Calculated properties

Nb16InPbSi6C8 (P-6m2) by r2SCAN meta-GGA => mean atomic volume 14.5 Å^3/atom
Li2Zr3Ta2C4N2 (R-3m) by r2SCAN meta-GGA => mass density 8.24 g/cm^3, E_coh 6.91 eV per atom, electronic DOS g(EF) 0.19 per eV per atom
Zr₄Co₂As₅ (P3̄m1, No. 164) by r2SCAN meta-GGA => mean atomic volume 18.7 Å^3/atom
Ni₃Sb (P4̄m2, No. 115) by r2SCAN meta-GGA => incompressibility 65 GPa
Ba₆Si₂O (P2₁/c, No. 14) by HSE06 with spin-orbit coupling => calculated bandgap 0.33 eV
Rb₅Mo₄AsO₁₆ (P1̄, No. 2) by r2SCAN meta-GGA => mass density 4.08 g/cm^3, formation energy with respect to competing phases 21 meV/atom, E_coh 5.01 eV per atom
Ag₂BeSiTe₄ (I4̄, No. 82) by DD-r2SCANH with spin-orbit coupling => calculated bandgap 1.63 eV
PbTi₂O₆ (Pbcn, No. 60) by r2SCAN+rVV10 => incompressibility 191 GPa
SrZr₂N₃ (P3̄m1, No. 164), (011̄3) surface plane by r2SCAN meta-GGA => γ_surf 1.23 J m-2
Zr₂ON₂ (Pnma, No. 62) by DFT (PBEsol) => formation energy from the elements -2.19 eV per atom
Hg₂Zn₂Ti₉N₈ (P3̄m1, No. 164) by r2SCAN meta-GGA => mass density 7.36 g/cm^3, formation energy with respect to competing phases 31 meV/atom, E_coh 5.51 eV per atom, electronic DOS g(EF) 0.47 per eV per atom
cubic Rb₂Se by r2SCAN+rVV10 => shear modulus of elasticity 7 GPa, E 17 GPa
BaCu₂ThS₄ (C2/m, No. 12), elements: metals by r2SCAN meta-GGA => lowest E_f (antisite pair) 3.01 eV
Ti4AlO2 (P63/mmc) by r2SCAN meta-GGA => incompressibility 180 GPa
LaMn₂AuTe₂O₁₂ (P1̄, No. 2) by r2SCAN+U => net magnetic moment μ 0.00 μB/atom
Sc2Nb2F13 (P-1) by r2SCAN meta-GGA => formation energy from the elements -3.65 eV per atom
Co3InSnS2 (R-3m) by r2SCAN meta-GGA => mass density 7.32 g/cm^3, formation energy with respect to competing phases 34 meV/atom, E_coh 4.01 eV per atom
Sr₃₉LaCu₁₅CdO₆₄ (P1, No. 1) by r2SCAN+U => mass density 5.48 g/cm^3, formation energy with respect to competing phases 47 meV/atom
NaPt₃AgB (P6/mmm, No. 191) by r2SCAN meta-GGA => formation energy from the elements -0.38 eV per atom
WTeS (P6₃mc, No. 186), elements: S and W by r2SCAN meta-GGA (remark: another defect is cheaper) => lowest E_f(S_W + W_S) 10.09 eV
CeSi₂ (P6/mmm, No. 191) by r2SCAN meta-GGA => mass density 5.41 g/cm^3, formation energy with respect to competing phases -13 meV/atom, E_coh 5.11 eV per atom, electronic DOS g(EF) 0.85 per eV per atom [experimental value: CeSi2 (tetragonal, I41/amd): density 5.31 g/cm³ (298 K)]
V₂O₅·3H₂O (P1, No. 1) by r2SCAN+rVV10 => net magnetic moment μ 0.00 μB/atom
UZr₂C₃ (Fddd, No. 70) by r2SCAN meta-GGA => mean atomic volume 13.8 Å^3/atom
NaIrSi (P4/nmm, No. 129) by r2SCAN meta-GGA => mean atomic volume 19.0 Å^3/atom
Nb₈O (Fmmm, No. 69), (3 1 1) surface plane by r2SCAN meta-GGA => vacuum work function 3.77 eV
MgPdO3 (R-3) by r2SCAN+rVV10 => formation energy from the elements -1.55 eV per atom
Co₂Ni₅Ga₄Sb₄ (C2/m, No. 12) by r2SCAN+rVV10 => maximum on-site magnetic moment 0.72 μB, magnetisation μ0M 0.00 T, magnitude of the spin polarization at the Fermi level 0.00 %, energy change from FM to the most stable non-FM ordering -10 meV per magnetic atom
HfZnAs₂ (I4̄2d, No. 122) by r2SCAN+rVV10 => calculated bandgap 1.11 eV
GaVO₄ (I4̄, No. 82) by HSE06 with spin-orbit coupling where it matters, over all directions => average electron effective mass 1.99 mₑ
Mg4TiV3P16O48 (P-1) by r2SCAN+U => formation energy from the elements -2.58 eV per atom
TiTa3Os4Ir4Zn3Al (P-43m) by r2SCAN meta-GGA => formation energy from the elements -0.57 eV per atom
Si (P41212) by r2SCAN+rVV10 => net magnetic moment μ 0.00 μB/atom